DFT results

Calculations on a Ni_Zn center in wurtzite zinc oxide (space group P63mc, #186) (charge +1, spin 3/2, about C3v symmetry, nucleus: Ni with 4 O at 1.86 to 1.87 Å, part of the defect and with the most spin) with HSE06 hybrid DFT (remark: transition-metal guests' couplings missed their lab check; much of the isotropic part may be the PAW potential's error; the orbital term is left out, and may be large) yield a ⁶¹Ni principal hyperfine coupling constant of smallest magnitude of 72.9 MHz, a ⁶¹Ni A-tensor principal value (middle by magnitude) of 72.9 MHz, a ⁶¹Ni principal hyperfine coupling constant (largest in magnitude) of 77.7 MHz and a core-electron contribution to the isotropic hyperfine constant A_iso of nickel-61 of 67.0 MHz.